{"formula": "NH2/NH-terminated amorphous Si3N4 (4.3 NH2/nm², 4.3 NH/nm²)", "case": "reaction N-H* + MoOF4 → N-MoOF3* + HF at a full inhibitor layer of acetic acid (bound by AcOH + NH2* → C2H3O2* + NH3; 4.3 per nm²), less one molecule per cell,, 10 Pa gas pressure, 1.16 nm² cell", "xc": "transition-state theory on optB88-vdW//r2SCAN+rVV10", "remark": "not checked against measurements; its edge-sharing tetrahedra may be unusually reactive; one patch of a glass that a learned potential made; the slab has a lower form; with estimated vibrations", "log10 of the net rate per site in s⁻¹ at 250 °C, ignoring competing reactions": 1.1, "log10 of the net rate per site in s⁻¹ at 400 °C, ignoring competing reactions": 0.9, "log10 of the net rate per site in s⁻¹ at 550 °C, ignoring competing reactions": 0.8}
{"formula": "a-SiO2 (4.1 OH/nm²)", "case": "reaction [CH3O3S]* + Ru(EtCp)2 → EtCp* + [CH3O3S]Ru(EtCp) (Ru(EtCp)2 = bis(ethylcyclopentadienyl)ruthenium) at a full inhibitor layer of methanesulfonic acid (bound by MeSO3H + OH* → CH3SO3* + H2O; 3.4 per nm²), less one molecule per cell,, 10 Pa gas pressure, 1.45 nm² cell", "xc": "transition-state theory on HSE06-D3(BJ)//r2SCAN+rVV10", "remark": "not checked against measurements; from a constrained structure, not a true saddle; one patch of a glass that a learned potential made; the constraint may raise the top; the slab has a lower form; with estimated vibrations", "log10 of the net rate per site in s⁻¹ at 150 °C, ignoring competing reactions": -42.1, "log10 of the net rate per site in s⁻¹ at 250 °C, ignoring competing reactions": -34.7, "log10 of the net rate per site in s⁻¹ at 350 °C, ignoring competing reactions": -29.6}
{"formula": "aminated m-HfO2(001) with 3.8 bridging NH2/nm² and 3.8 bridging OH/nm²", "case": "reaction N-H* + SiMe3(NMe2) → N-SiMe3* + HNMe2 (SiMe3(NMe2) = (dimethylamino)trimethylsilane), 10 Pa gas pressure, 1.06 nm² cell", "xc": "transition-state theory on ωB97M-V//r2SCAN+rVV10", "remark": "r2SCAN+rVV10 missed its lab check on sticking probabilities; a lower path may exist; the slab has a lower form", "log10 of the net rate per site in s⁻¹ at 150 °C, ignoring competing reactions": -13.1, "log10 of the net rate per site in s⁻¹ at 250 °C, ignoring competing reactions": -11.1, "log10 of the net rate per site in s⁻¹ at 350 °C, ignoring competing reactions": -9.7, "log10 of the net rate per site in s⁻¹ at 450 °C, ignoring competing reactions": -8.7}
{"formula": "pristine TiN(100)", "case": "reaction [C4H9S]* + WCl5 → Cl* + [C4H9S]WCl4 at a full inhibitor layer of butanethiol (bound by BuSH → C4H9S* + ½ H2; 5.6 per nm²), less one molecule per cell,, 10 Pa gas pressure, 1.78 nm² cell", "xc": "transition-state theory on optB88-vdW//r2SCAN+rVV10", "remark": "not checked against measurements; from a constrained structure, not a true saddle; in the adsorbed product the ligand only bridges to the surface; its electronic state is in doubt; other bonds change too; the reference layer relaxed to a lower form; the top may be a constrained point on the way into the layer; with estimated vibrations", "log10 of the net rate per site in s⁻¹ at 250 °C, ignoring competing reactions": -3.5, "log10 of the net rate per site in s⁻¹ at 400 °C, ignoring competing reactions": -3.0, "log10 of the net rate per site in s⁻¹ at 550 °C, ignoring competing reactions": -2.6}
{"formula": "clean Ru(0001)", "case": "reaction [C4H10O3P]H* + HfCp(NMe2)3 → [C4H10O3P]Hf(C5H5)(NMe2)2* + HNMe2 (HfCp(NMe2)3 = (cyclopentadienyl)tris(dimethylamido)hafnium) at a full inhibitor layer of butylphosphonic acid (bound by BuPO3H2 → PC4H10O3* + ½ H2; 5.7 per nm²), 10 Pa gas pressure, 1.57 nm² cell", "xc": "transition-state theory on r2SCAN+rVV10", "remark": "not checked against measurements; from a constrained structure, not a true saddle; its electronic state is in doubt; the final products' energy is unknown; the reference layer relaxed to a lower form; with estimated vibrations", "log10 of the net rate per site in s⁻¹ at 150 °C, ignoring competing reactions": -71.7, "log10 of the net rate per site in s⁻¹ at 250 °C, ignoring competing reactions": -59.3, "log10 of the net rate per site in s⁻¹ at 350 °C, ignoring competing reactions": -50.9}
{"formula": "a-Al2O3 (7.2 OH/nm²)", "case": "reaction [C5H7O2]* + AlMe2(OiPr) → Me* + [C5H7O2]AlMe(OiPr)* (AlMe2(OiPr) = isopropoxodimethylaluminium) at a full inhibitor layer of acetylacetone (enol) (bound by Hacac + OH* → C5H7O2* + H2O; 3.6 per nm²), less one molecule per cell,, 10 Pa gas pressure, 1.11 nm² cell", "xc": "transition-state theory on optB88-vdW//r2SCAN+rVV10", "remark": "not checked against measurements; a higher saddle may lie on the way; one patch of a glass that a learned potential made; the product can fall back, so it assumes a further step that takes 1 s; the slab has a lower form; with estimated vibrations", "log10 of the net rate per site in s⁻¹ at 150 °C, ignoring competing reactions": -6.1, "log10 of the net rate per site in s⁻¹ at 250 °C, ignoring competing reactions": -8.0, "log10 of the net rate per site in s⁻¹ at 350 °C, ignoring competing reactions": -9.4}
{"formula": "bare W(110)", "case": "reaction Hf(MeCp)2Me2 → C14H19Hf* + H* (by C-H scission; Hf(MeCp)2Me2 = dimethylbis(methylcyclopentadienyl)hafnium) at a full inhibitor layer of aniline (bound by aniline → C6H6N* + ½ H2; 2.0 per nm²), less one molecule per cell,, 1.48 nm² cell, gas at 10 Pa", "xc": "transition-state theory on r2SCAN+rVV10", "remark": "not checked against measurements; an unconfirmed saddle; with estimated vibrations", "log10 of the net rate per site in s⁻¹ at 150 °C, ignoring competing reactions": 4.1, "log10 of the net rate per site in s⁻¹ at 250 °C, ignoring competing reactions": 4.1, "log10 of the net rate per site in s⁻¹ at 350 °C, ignoring competing reactions": 4.0}
{"formula": "clean Cu(111)", "case": "reaction Ta(NMe2)5 → C10H29N5Ta* + H* (by C-H scission; Ta(NMe2)5 = pentakis(dimethylamido)tantalum), 10 Pa gas pressure, 0.88 nm² cell", "xc": "transition-state theory on rev-vdW-DF2//r2SCAN+rVV10", "remark": "this method missed its lab check on sticking probabilities; assumes that the H is carried off; crowded by its periodic images", "log10 of the net rate per site in s⁻¹ at 150 °C, ignoring competing reactions": 3.2, "log10 of the net rate per site in s⁻¹ at 250 °C, ignoring competing reactions": 2.3, "log10 of the net rate per site in s⁻¹ at 350 °C, ignoring competing reactions": 1.7, "log10 of the net rate per site in s⁻¹ at 450 °C, ignoring competing reactions": 1.2}